Calculated properties

monoclinic zirconium oxide, complex of a chlorine substitutional on oxygen and an interstitial hydrogen atom (Cl_O–H_i), charge +1, spin 1/2, on the O site with 3 Zr at a mean 2.09 Å, about C1 symmetry, nucleus: Cl with 3 Zr at 2.44 to 2.64 Å and 4 O at 2.65 to 2.81 Å, part of the defect, 2.44 Å from the atom with the most spin; DFT-HSE06 (remark: this charge is never the stable one; the isotropic part lacks core polarization; in a test radical the isotropic part was over 25% off the all-electron value); a_iso(³⁵Cl) -3.11 MHz; axial part b of the chlorine-35 hyperfine interaction (where A∥ = a + 2b) 0.91 MHz
α-aluminium oxide [R-3c, No. 167], complex of a calcium substitutional on aluminum and a chlorine substitutional on oxygen (CaAl–ClO), charge +2, spin 1, about C1 symmetry, nucleus: Cl with 3 Al at 2.14 to 2.25 Å and 1 Ca at 2.50 Å, part of the defect, 6.03 Å from the atom with the most spin; PBEsol on HSE06 geometries (remark: the isotropic part lacks core polarization; in a test radical the isotropic part was over 25% off the all-electron value); a_iso(³⁵Cl) 0.78 MHz; axial part b of the chlorine-35 hyperfine interaction (where A∥ = a + 2b) 1.77 MHz